DFT results

When tetragonal (P4mm) BaTiO3(001) sandwiched between SrO-terminated SrRuO3(001) electrodes under short-circuit conditions (17 cation planes thick, ending in TiO2, cubic perovskite SrRuO3 strained to fit the film, abrupt single-domain model, with Hf in place of all the outermost cations at its top interface) is calculated with LDA on r2SCAN+rVV10 geometries (remark: not checked against measurements), the energy asymmetry between the polar states, E(P_up) − E(P_down) is 0.03 J/m².
When a short-circuited TiN(111)/Hf0.5Zr0.5O2(001)/TiN(111) capacitor with a polar Pca2_1 film and Ti-terminated electrodes (8 cation planes thick, ordered alloy, rock-salt TiN strained to fit the film, abrupt single-domain model, polarization counted from cubic fluorite, with 1/6 O removed for each outermost cation at its top interface) is calculated with RPBE on r2SCAN+rVV10 geometries (remark: not checked against measurements), the energy asymmetry between the polar states, E(P_up) − E(P_down) is 0.08 J/m².